Computed values

| crystal | system | functional | remark | mean out-of-plane polar cation-anion offset in the bulk [Å] |
|---|---|---|---|---|
| a shorted capacitor of tetragonal (P4mm) PbTiO3 (001) between Ag(001) electrodes | 16 cation planes thick, ending in TiO2 below and PbO above, fcc Ag strained to fit the film, abrupt single-domain model, polarized toward the top interface, reached by spontaneous reversal from the opposite polarity | r2SCAN+rVV10 | not checked against measurements | 0.41 |